DFT results

formula  space group  method  calculated bandgap energy [eV]
I6In3NaTl2  C2/m, no. 12  r2SCAN+rVV10  1.88
BaMnO8S2  R-3, no. 148  HSE  6.30